First-principles data

When a tetragonal Fr$_{4}$OCl$_{2}$(100) slab (I4/mmm) (14.5 Å thick film) is calculated with PET-MAD-S 1.6 (machine-learned potential), the surface energy is 0.09 J/m². We ran rigid-ion Morse (force field) on an orthorhombic ordered Ge$_{0.5}$Si$_{0.5}$O$_{2}$(010) slab (Cmmm) (9.2 Å thick film) and found that its surface energy is 1.95 J/m². When the (110) surface of MgLa2Y (P4mm) (5.2 Å film) is calculated with r2SCAN+D3(BJ), the surface energy is 0.95 J/m². We ran DFT (PBEsol) on a trirutile V$_{2}$WO$_{6}$(001) slab (8.6 Å thick film) and found that its surface energy is 1.35 J/m². When a hexagonal AlAuHf(10$\bar{1}$0) slab (P$\bar{6}$2m) (17.5 Å thick film) is calculated with DFT (PBEsol), the surface energy is 2.12 J/m². We ran rVV10 on a tetragonal Fe$_{2}$ThGe$_{2}$(101) slab (I4/mmm) (3.8 Å thick film) (remark: doubtful: it includes the strain energy of another functional's geometry) and found that its surface energy is 1.57 J/m². We ran DFT (PBEsol) on a rhombohedral AlPd$_{4}$YMg$_{2}$(10$\bar{1}$0) slab (R$\bar{3}$m) (6.5 Å thick film) and found that its surface energy is 1.39 J/m². When a hexagonal InCuLu(10$\bar{1}$0) slab (P$\bar{6}$2m) (12.6 Å thick film) is calculated with MACE-MPA-0 (machine-learned potential), the surface energy is 1.13 J/m².